{"compound": "gas-phase ion-pair formation e⁻ + TiCpF → TiF⁺ + Cp⁻ + e⁻", "method": "r2SCAN-D4//ωB97X-D3(BJ)", "remark": "not checked against measurements", "thermodynamic threshold (T = 0 K) [eV]": 9.73}
{"compound": "gas-phase dissociative electron attachment e⁻ + MoCl(OMe) → Mo(OMe)⁻ + Cl", "method": "r2SCAN-D4//ωB97X-D3(BJ)", "remark": "not checked against measurements", "thermodynamic threshold (T = 0 K) [eV]": 3.83}
{"compound": "the gas-phase dissociative ionization e⁻ + NbOBr2 → NbOBr + Br⁺ + 2 e⁻", "method": "ωB97M-V//ωB97X-D3(BJ)", "remark": "not checked against measurements", "thermodynamic threshold (T = 0 K) [eV]": 15.76}
{"compound": "gas-phase dissociative electron attachment e⁻ + YCl2(NHMe) → YCl2 + NHMe⁻", "method": "B2GP-PLYP-D3(BJ)//ωB97X-D3(BJ)", "remark": "not checked against measurements", "thermodynamic threshold (T = 0 K) [eV]": 3.61}
{"compound": "gas-phase dissociative electron attachment e⁻ + AlH2(NEt2) → AlH2⁻ + NEt2", "method": "PBE0-D3(BJ)//ωB97X-D3(BJ)", "remark": "not checked against measurements", "thermodynamic threshold (T = 0 K) [eV]": 2.78}
{"compound": "the gas-phase dissociative ionization e⁻ + BH3(OMe2) → BH2(OMe2) + H⁺ + 2 e⁻", "method": "r2SCAN-D4//ωB97X-D3(BJ)", "remark": "not checked against measurements", "thermodynamic threshold (T = 0 K) [eV]": 17.75}
{"compound": "gas-phase ion-pair formation e⁻ + GeH2(iPr) → GeH2⁻ + iPr⁺ + e⁻", "method": "ωB97M-V//ωB97X-D3(BJ)", "remark": "not checked against measurements", "thermodynamic threshold (T = 0 K) [eV]": 8.02}
{"compound": "gas-phase dissociative electron attachment e⁻ + ZrCpH2 → ZrCpH⁻ + H", "method": "CCSD(T)//ωB97X-D3(BJ)", "remark": "not checked against measurements; a ground state's spin is unsure", "thermodynamic threshold (T = 0 K) [eV]": 2.43}
{"compound": "gas-phase ion-pair formation e⁻ + IMe → C5H7N2⁺ (SMILES [CH2]n1[c-][n+](C)cc1) + H⁻ + e⁻", "system": "parent molecule: 1,3-dimethylimidazol-2-ylidene", "method": "PBE0-D3(BJ)//ωB97X-D3(BJ)", "remark": "not checked against measurements", "thermodynamic threshold (T = 0 K) [eV]": 10.21}
{"compound": "the gas-phase dissociative ionization e⁻ + FeOBr → FeBr + O⁺ + 2 e⁻", "method": "r2SCAN-D4//ωB97X-D3(BJ)", "remark": "not checked against measurements; a ground state's spin is unsure", "thermodynamic threshold (T = 0 K) [eV]": 18.80}
{"compound": "the gas-phase dissociative electron attachment e⁻ + SBr → S⁻ + Br", "method": "r2SCAN-D4//ωB97X-D3(BJ)", "remark": "not checked against measurements", "thermodynamic threshold (T = 0 K) [eV]": 0.56}
{"compound": "gas-phase ion-pair formation e⁻ + TaF5(NCMe) → TaF5⁻ + MeCN⁺ + e⁻", "system": "NCMe: acetonitrile", "method": "B2GP-PLYP-D3(BJ)//ωB97X-D3(BJ)", "remark": "not checked against measurements", "thermodynamic threshold (T = 0 K) [eV]": 12.00}
{"compound": "the gas-phase dissociative electron attachment e⁻ + AlMe(iPr) → Al(iPr) + CH3⁻", "method": "CCSD(T)//ωB97X-D3(BJ)", "remark": "not checked against measurements", "thermodynamic threshold (T = 0 K) [eV]": 1.80}
{"compound": "gas-phase dissociative electron attachment e⁻ + Al(C5Me5)Me → Al(C5Me5) + CH3⁻", "method": "ωB97M-V//ωB97X-D3(BJ)", "remark": "not checked against measurements", "thermodynamic threshold (T = 0 K) [eV]": 0.96}
{"compound": "gas-phase dipolar dissociation e⁻ + HfCl3(NH3) → HfCl3⁻ + NH3⁺ + e⁻", "method": "r2SCAN-D4//ωB97X-D3(BJ)", "remark": "not checked against measurements", "thermodynamic threshold (T = 0 K) [eV]": 9.84}
{"compound": "the gas-phase dissociative ionization e⁻ + GaH3(NHMe2) → GaH3⁺ (as loosely held pieces) + HNMe2 + 2 e⁻", "method": "ωB97M-V//ωB97X-D3(BJ)", "remark": "not checked against measurements", "thermodynamic threshold (T = 0 K) [eV]": 11.27}
{"compound": "reaction TiCl2Br2(g) + e⁻ → TiCl2Br⁺(g) + Br(g) + 2e⁻", "method": "r2SCAN-D4//ωB97X-D3(BJ)", "remark": "not checked against measurements", "thermodynamic threshold (T = 0 K) [eV]": 12.08}
{"compound": "reaction CClI(g) + e⁻ → CCl⁺(g) + I(g) + 2e⁻", "method": "CCSD(T)//ωB97X-D3(BJ)", "thermodynamic threshold (T = 0 K) [eV]": 10.69}
{"compound": "the gas-phase dissociative electron attachment e⁻ + AsO2Br → AsOBr⁻ + O", "method": "ωB97M-V//ωB97X-D3(BJ)", "remark": "not checked against measurements", "thermodynamic threshold (T = 0 K) [eV]": 0.90}
{"compound": "gas-phase ion-pair formation e⁻ + i-C3F7OCH3 → CH3OCFCF3⁺ + CF3⁻ + e⁻", "system": "parent molecule: heptafluoroisopropyl methyl ether", "method": "PBE0-D3(BJ)//ωB97X-D3(BJ)", "remark": "not checked against measurements", "thermodynamic threshold (T = 0 K) [eV]": 9.52}
{"compound": "gas-phase dissociative ionization e⁻ + Hf(SiMe3)Cl3 → HfCl3⁺ + SiMe3 + 2 e⁻", "method": "PBE0-D3(BJ)//ωB97X-D3(BJ)", "remark": "not checked against measurements", "thermodynamic threshold (T = 0 K) [eV]": 10.40}
{"compound": "the gas-phase dissociative ionization e⁻ + Bi(NH2)3 → Bi(NH2)2 + NH2⁺ + 2 e⁻", "method": "PBE0-D3(BJ)//ωB97X-D3(BJ)", "remark": "not checked against measurements", "thermodynamic threshold (T = 0 K) [eV]": 13.53}
{"compound": "electron-induced heterolytic cleavage PH2(SH) → PH(SH)⁺ + H⁻ in the gas phase", "method": "CCSD(T)//ωB97X-D3(BJ)", "remark": "not checked against measurements", "thermodynamic threshold (T = 0 K) [eV]": 10.57}
{"compound": "dissociative electron capture by gaseous RuCl(OH) to form the RuCl⁻ anion and neutral OH", "method": "CCSD(T)//ωB97X-D3(BJ)", "remark": "not checked against measurements", "thermodynamic threshold (T = 0 K) [eV]": 2.36}